Task: estimate the PBEsol on r2SCAN geometries result for Hf solute in NZr in Fm-3m (rich limits set by the pure elements or spontaneous vacancies, ignoring other compounds) (remark: the same calculation in r2SCAN missed its lab check).
Answer: Zr-rich equilibrium activation enthalpy of diffusion via V_Zr, with its most stable site as the zero of energy 7.62 eV and activation energy for Zr-vacancy-mediated diffusion at equilibrium under N-rich conditions, referenced to the most stable site 4.64 eV

Q: What does PBEsol on r2SCAN geometries give for dissolved Ir in ZrC in Fm-3m (rich limits set by the pure elements or spontaneous vacancies, ignoring other compounds) (remark: the same calculation in r2SCAN missed its lab check; this route is in doubt)?
A: The Zr-rich equilibrium activation enthalpy of diffusion via V_Zr, with its most stable site as the zero of energy is 10.49 eV and the activation energy for Zr-vacancy-mediated diffusion at equilibrium under C-rich conditions, referenced to the most stable site is 9.53 eV.